DFT results

the unimolecular decomposition of the free CH cation to H + C⁺ was studied in ωB97M-V//ωB97X-D3(BJ) (remark: not checked against measurements), where its energy of dissociation at 0 K equals 4.10 eV.
the gas-phase dissociation SbHMe⁺ → SbH + CH3⁺ was studied in ωB97M-V//ωB97X-D3(BJ) (remark: not checked against measurements), where its energy of dissociation at 0 K equals 3.97 eV.
Within ωB97M-V//ωB97X-D3(BJ), the gas-phase dissociation n-C3F7I⁻ → CF3CF2CFI + F⁻ (parent molecule: heptafluoro-1-iodopropane) (remark: not checked against measurements) is found to have an energy of dissociation at 0 K of 2.96 eV.
the gas-phase dissociation InFBr2⁻ → InFBr + Br⁻ was studied in ωB97M-V//ωB97X-D3(BJ) (remark: not checked against measurements), where its energy of dissociation at 0 K equals 2.28 eV.
the gas-phase dissociation GaH2Et⁺ → GaH2 + C2H5⁺ was studied in ωB97M-V//ωB97X-D3(BJ) (remark: not checked against measurements), where its energy of dissociation at 0 K equals 2.25 eV.
the gas-phase dissociation SO2F2⁻ → SOF2 + O⁻ was studied in ωB97M-V//ωB97X-D3(BJ) (remark: not checked against measurements), where its energy of dissociation at 0 K equals 3.86 eV.
Within ωB97M-V//ωB97X-D3(BJ), the unimolecular decomposition MnBr(CO)₃⁻ → CO + MnBr(CO)₂⁻ in vacuum (remark: not checked against measurements; the double hybrid and the other functionals disagree; a ground state's spin is unsure; spin-contaminated) is found to have an energy of dissociation at 0 K of 0.89 eV.
Within ωB97M-V//ωB97X-D3(BJ), the unimolecular decomposition of the isolated GaH₂(OH₂) cation to GaH₂ + H₂O⁺ (remark: not checked against measurements) is found to have an energy of dissociation at 0 K of 7.10 eV.
Within ωB97M-V//ωB97X-D3(BJ), the HfS⁺ + S dissociation pathway of isolated HfS₂⁺ (remark: not checked against measurements) is found to have an energy of dissociation at 0 K of 3.96 eV.
the gas-phase dissociation PbCl3⁺ → PbCl2⁺ + Cl was studied in ωB97M-V//ωB97X-D3(BJ) (remark: not checked against measurements), where its energy of dissociation at 0 K equals 1.84 eV.
the gas-phase dissociation Si(OH)(OMe)2⁺ → Si(OH)(OMe) + OCH3⁺ (rearranged) was studied in ωB97M-V//ωB97X-D3(BJ) (remark: not checked against measurements), where its energy of dissociation at 0 K equals 3.64 eV.
the gas-phase dissociation SnMeF3⁺ → SnMeF2⁺ + F was studied in ωB97M-V//ωB97X-D3(BJ) (remark: not checked against measurements), where its energy of dissociation at 0 K equals 1.68 eV.
Within ωB97M-V//ωB97X-D3(BJ), the gas-phase dissociation GaMe2(SMe)⁻ → GaMe(SMe)⁻ + CH3 (remark: not checked against measurements) is found to have an energy of dissociation at 0 K of 1.66 eV.
Within ωB97M-V//ωB97X-D3(BJ), the gas-phase dissociation MoCpMe(CO)⁺ → MoCp(CO)⁺ + CH3 (remark: not checked against measurements) is found to have an energy of dissociation at 0 K of 2.62 eV.
Within ωB97M-V//ωB97X-D3(BJ), the gas-phase dissociation IrCp(CO)(SMe2)⁻ (in loosely held pieces) → IrCp(CO)⁻ + Me2S (remark: not checked against measurements; the ion is at best metastable; a dipole-bound anion wouldn't show in this basis) is found to have an energy of dissociation at 0 K of 0.42 eV.
the gas-phase dissociation BH(OH)2⁺ → BH(OH)⁺ + OH was studied in ωB97M-V//ωB97X-D3(BJ) (remark: not checked against measurements), where its energy of dissociation at 0 K equals 2.07 eV.